Task: estimate the transition-state theory on optB88-vdW//r2SCAN+rVV10 result for the reaction C2H5S* → C2H4 + SH* at a full inhibitor layer of diethyl disulfide (bound by Et2S2 → 2 C2H5S*; 2.8 per nm²) on pristine (100) surface of TiN (simulation cell cross-section 1.78 nm²) (remark: r2SCAN+rVV10 missed its lab check on layers' densities and losses; with estimated vibrations).
Answer: −kB d ln k_des/d(1/T) of the gaseous product at 250 °C 0.47 eV and 250 °C desorption rate constant of the gaseous product, as log10(k/s⁻¹) 10.2

Q: What does transition-state theory on ωB97M-V//r2SCAN+rVV10 give for the reaction MoCl5 → MoCl4* + Cl* on hydroxylated monoclinic HfO2(-111), with 2.3 terminal OH and 2.3 bridging OH per nm² (1.31 nm² cell, gas at 10 Pa) (remark: r2SCAN+rVV10 missed its lab check on sticking probabilities; a higher saddle may lie on the way; an unconfirmed saddle; from a constrained structure, not a true saddle; includes a rearrangement of the surface; other bonds change too; the product can fall back, so it assumes a further step that takes 1 s; the saddle covers only part of the step; the saddle may be that of another motion)?
A: The log₁₀ of the net reaction rate per surface site (s⁻¹) at 150 °C, side reactions ignored is 4.2, the log₁₀ of the net reaction rate per surface site (s⁻¹) at 250 °C, side reactions ignored is 4.1, the log₁₀ of the net reaction rate per surface site (s⁻¹) at 350 °C, side reactions ignored is 4.1 and the log₁₀ of the net reaction rate per surface site (s⁻¹) at 450 °C, side reactions ignored is 3.9.

Q: What does transition-state theory on optB88-vdW//r2SCAN+rVV10 give for the reaction HfCpCl3 → Hf(C5H5)Cl2* + Cl* (HfCpCl3 = trichloro(cyclopentadienyl)hafnium) at a full inhibitor layer of butanethiol (bound by BuSH → C4H9S* + ½ H2; 6.1 per nm²) on clean W(110) (surface cell area 1.48 nm², p = 10 Pa) (remark: not checked against measurements; from a constrained structure, not a true saddle; its electronic state is in doubt; the final products' energy is unknown; with estimated vibrations)?
A: The log₁₀ of the net reaction rate per surface site (s⁻¹) at 150 °C, side reactions ignored is -62.0, the log₁₀ of the net reaction rate per surface site (s⁻¹) at 250 °C, side reactions ignored is -50.5 and the log₁₀ of the net reaction rate per surface site (s⁻¹) at 350 °C, side reactions ignored is -42.7.

Task: estimate the transition-state theory on rev-vdW-DF2//r2SCAN+rVV10 result for the reaction Mo(PhEt)2 → Mo(PhEt)* + PhEt (with further changes of bonds; Mo(PhEt)2 = bis(ethylbenzene)molybdenum) on dried amorphous SiO2, with strained, exposed Si and 1.4 free OH per nm² (1.45 nm² cell, gas at 10 Pa) (remark: this method missed its lab check on sticking probabilities; a lower path may exist; a spin crossing wasn't calculated; one patch of a glass that a learned potential made; other bonds change too; the path was followed in a higher electronic state; the saddle may be that of another motion; the slab has a lower form).
Answer: Arrhenius Ea of the reaction from the adsorbed state at 250 °C 1.17 eV, log10 of the rate constant from the adsorbed state in s⁻¹ at 250 °C 2.6, base-10 logarithm of the reverse rate coefficient in s⁻¹ at 250 °C 4.3 and log10 γ (γ = reaction probability per collision) at 250 °C -8.7